Simulation summary

[HSE06 on r2SCAN geometries] P63mc phase of GaN incorporating 1.2×10²¹ Si atoms per cm³ in place of 2.78% of its N atoms, periodic dopants in the neutral charge state, lattice vectors of the r2SCAN-relaxed undoped host, spin-orbit effects omitted (remark: not checked against measurements): EC(doped) − EC(undoped) with the host cores aligned = 0.111 eV, unfolded spectral weight of the conduction band minimum = 93 %, Si contribution to the conduction band minimum = 0.9 %, minority-minus-majority spin splitting of the conduction band minimum (CBM) = 0.014 eV